DFT results

| Crystal | Symmetry | Method | Result |
|---|---|---|---|
| AgRu$_2$(P$_2$O$_7$)$_2$ | P-1, no. 2 | DFT-r2SCAN | orbital-resolved DOS at E$_F$ for Ag 4d (eV⁻¹ per Ag atom) 0.010; orbital-resolved DOS at E$_F$ for Ru 4d (eV⁻¹ per Ru atom) 1.18; orbital-resolved DOS at E$_F$ for P 3p (eV⁻¹ per P atom) 0.013; orbital-resolved DOS at E$_F$ for O 2p (eV⁻¹ per O atom) 0.048 |
| MnNiRhGa | F-43m, no. 216 | DFT-r2SCAN | orbital-resolved DOS at E$_F$ for Mn 3d (eV⁻¹ per Mn atom) 0.15; orbital-resolved DOS at E$_F$ for Ni 3d (eV⁻¹ per Ni atom) 0.24; orbital-resolved DOS at E$_F$ for Rh 4d (eV⁻¹ per Rh atom) 0.31; orbital-resolved DOS at E$_F$ for Ga 4s (eV⁻¹ per Ga atom) 0.029; orbital-resolved DOS at E$_F$ for Ga 4p (eV⁻¹ per Ga atom) 0.22 |
| PtZn2Ga | C2/m | DFT-r2SCAN | orbital-resolved DOS at E$_F$ for Pt 5d (eV⁻¹ per Pt atom) 0.18; orbital-resolved DOS at E$_F$ for Zn 3d (eV⁻¹ per Zn atom) 0.008; orbital-resolved DOS at E$_F$ for Ga 4s (eV⁻¹ per Ga atom) 0.048; orbital-resolved DOS at E$_F$ for Ga 4p (eV⁻¹ per Ga atom) 0.29 |
| LaY2Ru | Cmcm | DFT-r2SCAN | orbital-resolved DOS at E$_F$ for La 5d (eV⁻¹ per La atom) 1.05; orbital-resolved DOS at E$_F$ for La 4f (eV⁻¹ per La atom) 0.10; orbital-resolved DOS at E$_F$ for Y 4d (eV⁻¹ per Y atom) 0.90; orbital-resolved DOS at E$_F$ for Ru 4d (eV⁻¹ per Ru atom) 0.33 |
| CrMnCo$_2$ | I4/mmm, no. 139 | DFT-r2SCAN | orbital-resolved DOS at E$_F$ for Cr 3d (eV⁻¹ per Cr atom) 0.55; orbital-resolved DOS at E$_F$ for Mn 3d (eV⁻¹ per Mn atom) 0.33; orbital-resolved DOS at E$_F$ for Co 3d (eV⁻¹ per Co atom) 0.77 |
| Fe2Pd5Cu | I4/mmm | DFT-r2SCAN | orbital-resolved DOS at E$_F$ for Fe 3d (eV⁻¹ per Fe atom) 0.26; orbital-resolved DOS at E$_F$ for Pd 4d (eV⁻¹ per Pd atom) 0.31; orbital-resolved DOS at E$_F$ for Cu 3d (eV⁻¹ per Cu atom) 0.070 |
| ZrNbSi | Pnma | DFT-r2SCAN | orbital-resolved DOS at E$_F$ for Zr 4d (eV⁻¹ per Zr atom) 0.66; orbital-resolved DOS at E$_F$ for Nb 4d (eV⁻¹ per Nb atom) 0.74; orbital-resolved DOS at E$_F$ for Si 3p (eV⁻¹ per Si atom) 0.16 |
| MgNi$_3$As$_2$ | C2/m, no. 12 | DFT-r2SCAN | orbital-resolved DOS at E$_F$ for Ni 3d (eV⁻¹ per Ni atom) 0.75; orbital-resolved DOS at E$_F$ for As 4s (eV⁻¹ per As atom) 0.046; orbital-resolved DOS at E$_F$ for As 4p (eV⁻¹ per As atom) 0.40 |
| Ta$_2$RhSe$_6$ | C2/m, no. 12 | r2SCAN+rVV10 | orbital-resolved DOS at E$_F$ for Rh 4d (eV⁻¹ per Rh atom) 0.63; orbital-resolved DOS at E$_F$ for Ta 5d (eV⁻¹ per Ta atom) 0.30; orbital-resolved DOS at E$_F$ for Se 4p (eV⁻¹ per Se atom) 0.17 |
| Pu$_2$Mo$_3$Si$_4$ | P2$_1$/c, no. 14 | DFT-r2SCAN | orbital-resolved DOS at E$_F$ for Pu 6d (eV⁻¹ per Pu atom) 0.23; orbital-resolved DOS at E$_F$ for Pu 5f (eV⁻¹ per Pu atom) 1.91; orbital-resolved DOS at E$_F$ for Mo 4d (eV⁻¹ per Mo atom) 0.76; orbital-resolved DOS at E$_F$ for Si 3p (eV⁻¹ per Si atom) 0.093 |
| YMg$_3$Ru | P2$_1$/m, no. 11 | DFT-r2SCAN | orbital-resolved DOS at E$_F$ for Y 4d (eV⁻¹ per Y atom) 0.72; orbital-resolved DOS at E$_F$ for Ru 4d (eV⁻¹ per Ru atom) 0.83 |
| Nb$_{10}$Si$_6$B | P-31m, no. 162 | DFT-r2SCAN | orbital-resolved DOS at E$_F$ for Nb 4d (eV⁻¹ per Nb atom) 0.57; orbital-resolved DOS at E$_F$ for Si 3p (eV⁻¹ per Si atom) 0.084; orbital-resolved DOS at E$_F$ for B 2p (eV⁻¹ per B atom) 0.060 |